DFT results

Q: What does DFT (r2SCAN) give for layered perovskite Rb2MgF4?
A: The E_f is -3.37 eV/atom.

Task: estimate the r2SCAN+rVV10 result for tetragonal SrTeS2 in P-42_1m.
Answer: E_f -1.19 eV/atom